Computed values

Calculations on In₂Zn₂S₂Se₃ (space group P-3m1, trigonal) with rev-vdW-DF2 (remark: without LO-TO splitting) yield a highest phonon wavenumber at q = 0 (without LO–TO splitting) of 353 cm^-1.